Simulation summary

compound & symmetry & case & method & remark & uniaxial stress (+ tensile, − compressive) [GPa] \\
\hline
YScTa$_2$O$_8$ & P2 & +1.5% strain along the [100] axis, no transverse cell relaxation & DFT-LDA & - & 4.370 \\
WMoO6 & Imma & +1.5% uniaxial strain along [010], other dimensions held & DFT (r2SCAN) & - & 7.346 \\
LaYAl$_2$O$_6$ & R32 & [11$\bar{2}$0] axis strained uniaxially by +1.2% & r2SCAN+D3(BJ) & - & 4.166 \\
VNb$_2$TaO$_8$ & P2/m & [100] axis strained uniaxially by +1% & DFT (PBE) & - & 1.415 \\
Cr$_3$O & P$\bar{3}$1c & [0001] axis strained uniaxially by -1.2% & DFT (PBEsol) & doubtful & -2.090 \\
ordered In$_{0.5}$Ga$_{0.5}$Sb$_{0.75}$P$_{0.25}$ & R3m & [11$\bar{2}$0] axis strained uniaxially by +3% & r2SCAN+D4 & - & 2.059 \\
O3-NaCoO2 & R-3m & +0.8% uniaxial strain along [1-100] & DFT (r2SCAN) & - & 2.504 \\
FeI$_3$O$_9$ & P6$_3$ & [0001] axis strained uniaxially by +2.4% & DFT (PBE) & not the ground state & 0.469 \\
Pb3CdSeTe3 & Pmmm & -3.6% uniaxial strain along [010] & DFT (PBE) & - & -4.676 \\
PdPtSn$_8$ & C222 & [100] axis strained uniaxially by +3% & DFT (PBEsol) & - & 2.661 \\
Ag$_5$AuIn$_2$ & C222 & +1.6% strain along the [010] axis, no transverse cell relaxation & DFT (PBEsol) & - & 2.076 \\
ZrSiTe & P4/nmm & -3% uniaxial strain along [110] & PBE+D3(BJ) & - & -6.577 \\